DFT results

compound & case & functional & remark & vacancy-mediated migration barrier into an adjacent Ti vacancy [eV] \\
\hline
Re atom occupying an Ti site in amorphous Ti$_{35}$Al$_{15}$N$_{50}$ & avg. over sites & RPBE on r2SCAN geometries & not checked against measurements; a learned potential made the glass; some hops don't start from their lowest state; sites were chosen for an easy hop of the host's atom & 0.71 \\